First-principles data

DFT-PBEsol predicts that Nb₁₂Mn₃Fe [Fm-3, no. 202] has a net magnetic moment of 0.00 μB per atom.

DFT-r2SCAN predicts that TaOsIr [I4₁/amd, no. 141] has a volume of 15.2 Å³ per atom.

DFT-r2SCAN gives Sr₃GeO₄ [Pa-3, no. 205] a formation energy of -2.64 eV per atom.

DFT-r2SCAN predicts that BaSnMoO6 [C2/m] has a net magnetic moment of 0.00 μB per atom.

r2SCAN+rVV10 predicts that ZrWS₅ [P4/n, no. 85] has a volume of 24.2 Å³ per atom.

DFT-PBEsol predicts that TiPd2Zn [Fm-3m] has a bulk modulus of 174 GPa.

r2SCAN+rVV10 gives BiMoO₃ [P-1, no. 2] a formation energy of -1.71 eV per atom.

DFT-r2SCAN gives Ta₂PbSe [P4/nmm, no. 129] a net magnetic moment of 0.00 μB per atom.

DFT-r2SCAN gives Mg₂BeO₃ [Pnma, no. 62] a density of 3.33 g/cm³, an energy above competing phases of 235 meV/atom and a cohesive energy of 5.36 eV/atom.

DFT-r2SCAN gives Sr₂Ru₂O₇ [Ima2, no. 46] a bulk modulus of 154 GPa.

DFT-r2SCAN predicts that CoRh₂Si₂ [P-3m1, no. 164] has a density of 8.25 g/cm³, a cohesive energy of 5.65 eV/atom and a states at Fermi level of 0.269 per eV per atom.

r2SCAN+rVV10 predicts that GeTeS [P-4, no. 81] has a formation energy of -0.20 eV per atom.